Computed values

compound, case, theory, remark, nuclear quadrupole coupling constant C_Q of ²H [MHz], ηQ
"amorphous multicomponent oxide with In, Ga and Zn cations in a mole ratio of 1:4:1", "H atom (neighbours Ga at 1.59 Å (which has 3 O), Ga at 1.93 Å (5 O); nearest O at 2.46 and 2.58 Å) at an O vacancy holding one H (charge -1; as H on metal; the missing O was bonded to 1 In and 3 Ga; nearest metals Ga at 1.8 Å, Ga at 2.0 Å, In at 2.5 Å, Ga at 2.5 Å and Ga at 3.1 Å)", HSE06 on r²SCAN geometries, "such values missed their lab check, which had only other elements; a learned potential made the glass; metals trap two of the electrons, and in HSE06 such forms are almost never as stable as charge +1", 0.088, 0.12
"amorphous multicomponent oxide with In, Ga and Zn cations in a mole ratio of 1:3:2", "H atom (neighbours Zn at 1.82 Å (which has 3 O), In at 1.96 Å (4 O), Zn at 2.00 Å (3 O); nearest O at 2.63 and 2.84 Å) at interstitial H (charge -1; as H on metal; nearest metals Zn at 1.8 Å, In at 2.0 Å, Zn at 2.0 Å, Ga at 3.1 Å and Zn at 3.6 Å)", LAK on r²SCAN geometries, "such values missed their lab check, which had only other elements; a learned potential made the glass; usually not the lowest form at this charge; includes a lasting rearrangement of the glass; the sign means little, as η is near 1", 0.037, 0.93
"amorphous multicomponent oxide with In, Ga and Zn cations in a mole ratio of 2:1:3", "H atom (neighbours Zn at 1.62 Å (which has 3 O), In at 1.89 Å (5 O); nearest O at 2.24 and 2.34 Å) at interstitial H (charge -1; as H on metal; nearest metals Zn at 1.6 Å, In at 1.9 Å, Zn at 2.4 Å, Zn at 2.5 Å and Ga at 2.9 Å)", r2SCAN meta-GGA, "such values missed their lab check, which had only other elements; a learned potential made the glass; usually not the lowest form at this charge", 0.050, 0.70
a-InZnO (In:Zn = 1:2), "H atom (neighbours Zn at 1.65 Å (which has 4 O), Zn at 1.67 Å (3 O); nearest O at 2.67 and 2.73 Å) at an O vacancy holding one H (charge -1; as H on metal; the missing O was bonded to 4 Zn; nearest metals Zn at 1.7 Å, Zn at 1.8 Å, Zn at 2.3 Å, Zn at 3.2 Å and Zn at 3.4 Å)", LAK on r²SCAN geometries, "such values missed their lab check, which had only other elements; a learned potential made the glass; it may ionize in a larger cell; metals trap two of the electrons, and in HSE06 such forms are almost never as stable as charge +1; includes a lasting rearrangement of the glass", 0.086, 0.08